Simulation summary

aqueous conversion of [MnF(OH)(H2O)4]⁺ (octahedral, quintet) to [MnF(OH)(H2O)3]⁺ (square pyramidal, quintet), water in the balanced reaction taken as liquid by r2SCAN-D4/SMD//B3LYP-D4 with no outer waters (remark: not checked against measurements) => standard Gibbs energy change at 25 °C 23.5 kJ mol⁻¹
gaseous FeF2⁻, quartet, anion of: iron difluoride by ωB97X-D3(BJ) => Fe(center)–F(ligand) distance 1.821 Å, F–Fe–F angle 180 deg
Al (aluminum), Fe_Al by RPBE (remark: the same calculation in PBEsol missed its lab check) => V_rel -11.6 Å3, strain derivative of the formation energy under tensile biaxial strain in the (111) plane 59 meV/%, formation energy change per unit tensile strain under [100] uniaxial stress 16 meV/%
GaSb (gallium antimonide) (space group F-43m, no. 216), non-dissociated screw dislocation, slip vector 1/2⟨110⟩, dislocation line ∥ ⟨110⟩, minimum-energy core of those found, 21 Å between the two cores of the dipole by r²SCAN (remark: not checked against measurements) => coefficient of ln(R/r_c) in the elastic energy per unit length 0.307 eV/Å, dislocation excess volume per unit length 3.7 Å³/Å